Relaxed structures from a DFT study of AlEt3 adsorbed on chlorinated monoclinic HfO2(-111), with 2.3 terminal Cl and 6.9 bridging Cl per nm²

They can include metastable forms and reference structures, such as a clean host or a free molecule. Learned potentials proposed many of the starting structures, and made any amorphous part.

A slab (AlC6Cl24H15Hf36O60), relaxed in r2SCAN+rVV10 with the first 42 atoms held:
142
Lattice="11.8704 0 0 -4.9449 11.0328 0 0 0 32" pbc="T T F"
Cl 4.511 2.11 5
Cl -1.092 5.788 5.001
Cl 5.171 9.465 5
Cl -0.351 2.509 5.469
Cl 5.913 6.187 5.468
Cl 0.31 9.863 5.469
Cl 7.944 3.608 5.684
Cl 2.34 7.286 5.684
Cl -3.265 10.963 5.684
Cl 7.888 0.628 5.99
Cl 2.283 4.305 5.99
Cl -3.322 7.982 5.99
O 10.39 0.469 7.192
Hf 9.594 2.335 7.177
O 4.785 4.146 7.191
Hf 3.989 6.012 7.177
O -0.821 7.824 7.192
Hf -1.616 9.69 7.177
Hf 3.752 2.41 7.281
Hf -1.853 6.087 7.281
Hf 4.412 9.765 7.281
O 4.139 0.48 7.472
O -1.466 4.158 7.473
O 4.799 7.835 7.473
Hf 6.124 0.074 7.667
Hf 0.519 3.752 7.667
Hf 6.784 7.429 7.666
O 1.78 2.051 7.759
O 8.045 5.729 7.76
O 2.44 9.406 7.759
Hf 0.452 0.42 7.875
Hf 6.717 4.098 7.874
Hf 1.112 7.775 7.874
O 5.896 2.092 8.122
O 0.29 5.77 8.122
O 6.556 9.447 8.122
O -0.585 2.196 8.509
O 5.681 5.873 8.509
O 0.076 9.551 8.509
O 8.383 2.891 8.671
O 2.777 6.569 8.671
O -2.828 10.246 8.671
O 3.762 2.921 9.39
O -1.846 6.601 9.387
O 4.419 10.275 9.387
O 6.624 0.19 9.746
O 1.02 3.868 9.746
O 7.282 7.545 9.747
O 0.229 0.289 9.985
O 6.493 3.966 9.985
O 0.89 7.645 9.986
Hf 5.444 2.028 10.278
Hf -0.17 5.713 10.285
Hf 6.099 9.387 10.283
O -1.413 4.087 10.447
O 4.193 0.411 10.451
O 4.85 7.762 10.451
Hf -0.274 2.314 10.622
Hf 5.992 5.992 10.624
Hf 0.387 9.671 10.627
Hf 8.528 3.479 10.666
Hf 2.922 7.154 10.67
Hf -2.682 10.832 10.668
O 9.672 1.692 10.825
O 4.066 5.364 10.835
O -1.537 9.048 10.828
Hf 8.431 0.06 10.982
Hf 2.814 3.739 10.975
Hf -2.781 7.419 10.982
O 1.756 1.819 11.293
O 8.02 5.5 11.292
O 2.415 9.172 11.3
O 7.24 1.908 11.513
O 1.63 5.585 11.517
O -3.97 9.264 11.514
O 4.497 2.837 11.887
O -1.109 6.523 11.883
O 5.156 10.198 11.88
O -0.116 2.909 12.637
O 6.134 6.576 12.643
O 0.534 10.263 12.646
O 8.85 3.589 12.746
O 3.242 7.251 12.754
O -2.362 10.945 12.752
O 7.975 0.001 13.146
O 2.378 3.677 13.139
O -3.237 7.357 13.146
Hf 1.545 1.674 13.413
Hf 7.817 5.358 13.411
Hf 2.208 9.032 13.418
O 0.206 0.054 13.496
O 6.476 3.739 13.484
O 0.869 7.413 13.513
Hf 7.74 2.022 13.568
Hf 2.125 5.699 13.573
Hf -3.479 9.379 13.575
O 9.724 1.622 13.79
O -1.492 8.979 13.806
Hf 4.51 3.357 13.946
O 4.107 5.288 13.851
Hf -1.104 7.049 13.999
Hf 5.161 10.724 13.993
O 3.457 1.632 14.138
Hf -1.35 3.444 14.132
O -2.137 5.308 14.114
Hf 4.914 7.117 14.145
O 4.129 8.981 14.101
Hf -0.694 10.797 14.15
Cl 5.98 1.506 15.251
Cl 0.387 5.136 15.27
Cl 6.639 8.818 15.268
Cl 0.3 2.153 15.595
Cl 6.589 5.838 15.599
Cl 0.985 9.549 15.605
Cl 8.597 3.253 15.799
Cl 2.979 6.955 15.813
Cl -2.651 10.601 15.794
Cl 3.719 3.681 16.304
Cl -1.809 7.347 16.288
Cl 4.425 11.022 16.274
H 4.421 0.612 17.378
H 6.648 3.869 17.849
H 6.9 0.979 17.961
H 1.283 3.381 17.989
H 5.043 5.882 18.159
C 4.746 0.923 18.381
H 1.395 10.43 18.498
C 6.193 0.475 18.627
Al 4.445 2.867 18.651
H 1.5 1.831 18.785
C 6.04 4.025 18.75
C 5.734 5.517 18.927
H 6.63 6.146 18.883
C 1.476 2.912 18.958
H 4.074 0.373 19.053
H 6.512 0.718 19.644
H 0.606 3.116 19.591
C 2.788 3.429 19.558
H 6.684 3.683 19.572
H 2.747 4.521 19.647
H 5.252 5.709 19.888
H 2.878 3.067 20.593

A slab (AlC6Cl24H15Hf36O60), relaxed in r2SCAN+rVV10 with the first 42 atoms held:
142
Lattice="11.8704 0 0 -4.9449 11.0328 0 0 0 32" pbc="T T F"
Cl 4.511 2.11 5
Cl -1.092 5.788 5.001
Cl 5.171 9.465 5
Cl -0.351 2.509 5.469
Cl 5.913 6.187 5.468
Cl 0.31 9.863 5.469
Cl 7.944 3.608 5.684
Cl 2.34 7.286 5.684
Cl -3.265 10.963 5.684
Cl 7.888 0.628 5.99
Cl 2.283 4.305 5.99
Cl -3.322 7.982 5.99
O 10.39 0.469 7.192
Hf 9.594 2.335 7.177
O 4.785 4.146 7.191
Hf 3.989 6.012 7.177
O -0.821 7.824 7.192
Hf -1.616 9.69 7.177
Hf 3.752 2.41 7.281
Hf -1.853 6.087 7.281
Hf 4.412 9.765 7.281
O 4.139 0.48 7.472
O -1.466 4.158 7.473
O 4.799 7.835 7.473
Hf 6.124 0.074 7.667
Hf 0.519 3.752 7.667
Hf 6.784 7.429 7.666
O 1.78 2.051 7.759
O 8.045 5.729 7.76
O 2.44 9.406 7.759
Hf 0.452 0.42 7.875
Hf 6.717 4.098 7.874
Hf 1.112 7.775 7.874
O 5.896 2.092 8.122
O 0.29 5.77 8.122
O 6.556 9.447 8.122
O -0.585 2.196 8.509
O 5.681 5.873 8.509
O 0.076 9.551 8.509
O 8.383 2.891 8.671
O 2.777 6.569 8.671
O -2.828 10.246 8.671
O 3.759 2.923 9.387
O -1.846 6.598 9.388
O 4.422 10.275 9.389
O 6.625 0.19 9.746
O 1.018 3.868 9.747
O 7.284 7.545 9.746
O 0.229 0.288 9.986
O 6.496 3.968 9.985
O 0.889 7.644 9.985
Hf 5.436 2.035 10.284
Hf -0.167 5.71 10.284
Hf 6.105 9.383 10.276
O 4.193 0.409 10.449
O -1.414 4.086 10.451
O 4.854 7.766 10.452
Hf -0.273 2.315 10.623
Hf 5.993 5.994 10.625
Hf 0.387 9.669 10.623
Hf 8.527 3.477 10.668
Hf 2.923 7.155 10.668
Hf -2.682 10.834 10.667
O 9.671 1.688 10.832
O 4.069 5.37 10.827
O -1.538 9.047 10.827
Hf 8.419 0.064 10.973
Hf 2.824 3.742 10.982
Hf -2.779 7.416 10.983
O 1.756 1.822 11.292
O 8.021 5.496 11.299
O 2.417 9.175 11.294
O 7.236 1.909 11.516
O 1.635 5.587 11.515
O -3.97 9.263 11.514
O 4.497 2.846 11.883
O -1.108 6.523 11.882
O 5.16 10.198 11.882
O -0.127 2.902 12.642
O 6.142 6.586 12.645
O 0.543 10.26 12.641
O -2.359 10.943 12.747
O 8.848 3.577 12.752
O 3.24 7.265 12.75
O 7.982 0.001 13.133
O 2.369 3.68 13.145
O -3.234 7.358 13.148
Hf 1.552 1.681 13.409
Hf 7.814 5.355 13.416
Hf 2.206 9.029 13.413
O 0.212 0.061 13.482
O 6.476 3.738 13.511
O 0.868 7.412 13.503
Hf 7.733 2.022 13.572
Hf 2.128 5.701 13.575
Hf -3.469 9.379 13.571
O 9.717 1.614 13.835
O 4.115 5.301 13.803
O -1.486 8.979 13.799
Hf 5.17 10.715 13.938
Hf 4.503 3.371 13.996
Hf -1.104 7.047 13.995
O 3.467 1.631 14.112
Hf -1.35 3.441 14.142
O -2.136 5.305 14.104
Hf 4.913 7.119 14.144
O 4.126 8.985 14.117
Hf -0.689 10.801 14.137
Cl 5.986 1.469 15.262
Cl 0.378 5.138 15.27
Cl 6.637 8.867 15.261
Cl 0.316 2.153 15.598
Cl 6.593 5.871 15.605
Cl 0.972 9.521 15.605
Cl 8.588 3.273 15.812
Cl 2.967 6.934 15.794
Cl -2.615 10.616 15.803
Cl 3.79 3.674 16.285
Cl -1.836 7.346 16.278
Cl 4.319 11.029 16.264
H 5.365 7.927 17.466
H 6.671 0.393 17.858
H 6.996 10.805 17.959
H -0.727 2.224 18.279
H 3.105 8.677 18.382
C 5.068 7.765 18.507
H 4.708 6.733 18.576
H 8.478 1.979 18.763
Al 4.6 10.692 18.837
C 11.461 0.141 18.877
C 6.763 0.659 18.915
H 0.887 1.929 18.924
C -0.168 1.65 19.024
C 4.036 8.804 18.952
H 6.045 1.462 19.109
H 5.987 7.829 19.096
C 8.206 1.043 19.267
H 1.487 10.817 19.481
H 7.03 10.639 19.687
H -0.506 2.009 19.999
H 3.746 8.603 19.993
H 8.268 1.278 20.339

A slab (AlC6Cl24H15Hf36O60), relaxed in r2SCAN+rVV10 with the first 42 atoms held:
142
Lattice="11.8704 0 0 -4.9449 11.0328 0 0 0 32" pbc="T T F"
Cl 4.511 2.11 5
Cl -1.092 5.788 5.001
Cl 5.171 9.465 5
Cl -0.351 2.509 5.469
Cl 5.913 6.187 5.468
Cl 0.31 9.863 5.469
Cl 7.944 3.608 5.684
Cl 2.34 7.286 5.684
Cl -3.265 10.963 5.684
Cl 7.888 0.628 5.99
Cl 2.283 4.305 5.99
Cl -3.322 7.982 5.99
O 10.39 0.469 7.192
Hf 9.594 2.335 7.177
O 4.785 4.146 7.191
Hf 3.989 6.012 7.177
O -0.821 7.824 7.192
Hf -1.616 9.69 7.177
Hf 3.752 2.41 7.281
Hf -1.853 6.087 7.281
Hf 4.412 9.765 7.281
O 4.139 0.48 7.472
O -1.466 4.158 7.473
O 4.799 7.835 7.473
Hf 6.124 0.074 7.667
Hf 0.519 3.752 7.667
Hf 6.784 7.429 7.666
O 1.78 2.051 7.759
O 8.045 5.729 7.76
O 2.44 9.406 7.759
Hf 0.452 0.42 7.875
Hf 6.717 4.098 7.874
Hf 1.112 7.775 7.874
O 5.896 2.092 8.122
O 0.29 5.77 8.122
O 6.556 9.447 8.122
O -0.585 2.196 8.509
O 5.681 5.873 8.509
O 0.076 9.551 8.509
O 8.383 2.891 8.671
O 2.777 6.569 8.671
O -2.828 10.246 8.671
O 3.763 2.921 9.39
O -1.846 6.602 9.387
O 4.419 10.275 9.386
O 6.624 0.19 9.747
O 1.021 3.868 9.746
O 7.281 7.545 9.747
O 0.229 0.29 9.985
O 6.493 3.966 9.985
O 0.89 7.645 9.986
Hf 5.445 2.028 10.277
Hf -0.17 5.713 10.284
Hf 6.099 9.386 10.282
O 4.194 0.411 10.449
O -1.412 4.087 10.445
O 4.849 7.762 10.45
Hf -0.274 2.314 10.623
Hf 5.991 5.992 10.624
Hf 0.386 9.672 10.629
Hf 8.529 3.482 10.665
Hf 2.921 7.154 10.669
Hf -2.682 10.834 10.668
O 9.672 1.692 10.828
O 4.066 5.363 10.836
O -1.537 9.049 10.83
Hf 8.432 0.06 10.979
Hf 2.814 3.737 10.975
Hf -2.782 7.42 10.981
O 1.756 1.82 11.294
O 8.019 5.502 11.292
O 2.412 9.174 11.3
O 7.241 1.911 11.509
O 1.63 5.584 11.517
O -3.969 9.267 11.509
O 4.496 2.831 11.889
O -1.11 6.523 11.882
O 5.155 10.194 11.879
O -0.115 2.911 12.638
O 6.133 6.577 12.645
O 8.854 3.595 12.743
O 0.53 10.267 12.652
O 3.243 7.251 12.753
O -2.359 10.95 12.753
O 7.979 0.004 13.141
O 2.381 3.675 13.14
O -3.238 7.36 13.144
Hf 1.545 1.674 13.416
Hf 7.816 5.361 13.411
Hf 2.204 9.035 13.416
O 0.202 0.061 13.491
O 6.476 3.745 13.48
O 0.869 7.415 13.507
Hf 7.746 2.027 13.559
Hf 2.126 5.699 13.57
Hf -3.481 9.382 13.57
O 9.727 1.626 13.795
O -1.493 8.981 13.808
Hf 4.511 3.353 13.945
O 4.107 5.285 13.855
Hf -1.104 7.052 13.997
Hf 5.157 10.725 13.989
Hf -1.349 3.449 14.134
O -2.139 5.312 14.115
Hf 4.909 7.119 14.145
O 4.12 8.983 14.108
O 3.453 1.631 14.162
Hf -0.696 10.797 14.165
Cl 6 1.5 15.233
Cl 0.384 5.145 15.261
Cl 6.63 8.815 15.255
Cl 0.314 2.173 15.601
Cl 6.588 5.844 15.605
Cl 0.992 9.541 15.607
Cl 8.598 3.261 15.798
Cl 2.977 6.946 15.816
Cl -2.692 10.585 15.778
Cl 3.783 3.692 16.321
Cl -1.798 7.35 16.292
Cl 4.438 11.028 16.277
H 4.315 0.564 17.055
H 6.468 3.91 17.776
H 1.37 4.347 17.876
C 4.593 0.722 18.107
H 5.689 0.713 18.119
H 1.411 1.796 18.245
Al 3.837 2.486 18.611
H -0.541 9.608 18.572
C 1.2 3.872 18.846
C 1.891 2.506 18.932
C 6.456 3.803 18.865
H -1.99 10.549 18.91
C -0.897 10.58 18.929
H 0.117 3.814 18.994
H 6.948 2.853 19.09
H 7.092 4.598 19.268
H 4.592 4.837 19.262
C 5.024 3.84 19.412
H 1.59 4.562 19.599
H 1.716 2.077 19.929
H -0.602 10.66 19.978
H 5.045 3.702 20.502

A slab (AlC6Cl24H15Hf36O60), relaxed in r2SCAN+rVV10 with the first 42 atoms held:
142
Lattice="11.8704 0 0 -4.9449 11.0328 0 0 0 32" pbc="T T F"
Cl 4.511 2.11 5
Cl -1.092 5.788 5.001
Cl 5.171 9.465 5
Cl -0.351 2.509 5.469
Cl 5.913 6.187 5.468
Cl 0.31 9.863 5.469
Cl 7.944 3.608 5.684
Cl 2.34 7.286 5.684
Cl -3.265 10.963 5.684
Cl 7.888 0.628 5.99
Cl 2.283 4.305 5.99
Cl -3.322 7.982 5.99
O 10.39 0.469 7.192
Hf 9.594 2.335 7.177
O 4.785 4.146 7.191
Hf 3.989 6.012 7.177
O -0.821 7.824 7.192
Hf -1.616 9.69 7.177
Hf 3.752 2.41 7.281
Hf -1.853 6.087 7.281
Hf 4.412 9.765 7.281
O 4.139 0.48 7.472
O -1.466 4.158 7.473
O 4.799 7.835 7.473
Hf 6.124 0.074 7.667
Hf 0.519 3.752 7.667
Hf 6.784 7.429 7.666
O 1.78 2.051 7.759
O 8.045 5.729 7.76
O 2.44 9.406 7.759
Hf 0.452 0.42 7.875
Hf 6.717 4.098 7.874
Hf 1.112 7.775 7.874
O 5.896 2.092 8.122
O 0.29 5.77 8.122
O 6.556 9.447 8.122
O -0.585 2.196 8.509
O 5.681 5.873 8.509
O 0.076 9.551 8.509
O 8.383 2.891 8.671
O 2.777 6.569 8.671
O -2.828 10.246 8.671
O 3.759 2.924 9.387
O -1.846 6.598 9.388
O 4.422 10.276 9.389
O 6.625 0.191 9.746
O 1.018 3.869 9.748
O 7.284 7.545 9.747
O 0.228 0.288 9.986
O 6.496 3.968 9.986
O 0.89 7.644 9.985
Hf 5.436 2.035 10.284
Hf -0.166 5.71 10.284
Hf 6.104 9.383 10.277
O 4.192 0.41 10.447
O -1.414 4.085 10.451
O 4.854 7.766 10.452
Hf -0.273 2.315 10.624
Hf 5.993 5.993 10.626
Hf 0.386 9.669 10.622
Hf 8.527 3.477 10.669
Hf 2.923 7.155 10.668
Hf -2.682 10.835 10.666
O 9.671 1.687 10.835
O 4.068 5.371 10.828
O -1.538 9.047 10.826
Hf 8.42 0.063 10.974
Hf 2.824 3.742 10.982
Hf -2.778 7.415 10.982
O 1.754 1.823 11.292
O 8.021 5.495 11.3
O 2.416 9.175 11.293
O 7.235 1.909 11.516
O 1.635 5.587 11.516
O -3.971 9.263 11.513
O 4.496 2.845 11.883
O -1.108 6.522 11.881
O 5.158 10.194 11.885
O -0.131 2.9 12.644
O 6.141 6.584 12.645
O 0.543 10.265 12.638
O -2.361 10.945 12.746
O 8.848 3.575 12.754
O 3.242 7.267 12.752
O 7.982 0.002 13.138
O 2.369 3.68 13.146
O -3.234 7.357 13.147
Hf 1.551 1.682 13.411
Hf 7.813 5.355 13.418
Hf 2.205 9.031 13.411
O 0.211 0.063 13.483
O 6.473 3.737 13.511
O 0.868 7.412 13.502
Hf 7.73 2.024 13.572
Hf 2.127 5.702 13.576
Hf -3.47 9.379 13.567
O 4.113 5.302 13.807
O -1.487 8.979 13.794
O 9.712 1.612 13.852
Hf 5.17 10.714 13.945
Hf 4.501 3.372 13.998
Hf -1.104 7.047 13.995
O 3.467 1.631 14.115
Hf -1.351 3.441 14.147
O -2.136 5.304 14.105
Hf 4.911 7.122 14.146
O 4.117 8.988 14.129
Hf -0.691 10.8 14.133
Cl 6.637 8.856 15.244
Cl 5.991 1.464 15.269
Cl 0.379 5.141 15.27
Cl 0.324 2.162 15.6
Cl 6.59 5.872 15.606
Cl 0.966 9.519 15.596
Cl 8.581 3.277 15.812
Cl 2.971 6.933 15.804
Cl -2.619 10.609 15.801
Cl 3.792 3.671 16.287
Cl -1.823 7.346 16.278
Cl 4.39 11.02 16.302
H 5.216 7.994 17.519
H 7.715 8.641 17.866
H 0.376 0.424 17.974
H 10.468 2.299 18.061
H 2.209 9.466 18.116
H 7.353 7.012 18.424
C 5.618 8.379 18.468
C 7.116 8.069 18.581
Al 5.146 10.291 18.701
C 11.563 0.565 18.823
C -0.756 2.029 18.902
H 0.082 2.735 18.908
H 7.994 0.663 19.096
H 5.07 7.805 19.227
C 2.311 9.657 19.188
C 3.382 10.718 19.468
H 7.497 8.337 19.57
H 2.567 8.699 19.648
H 1.32 9.937 19.56
H 0.304 0.322 19.703
H 10.531 2.216 19.807
H 3.487 10.855 20.553
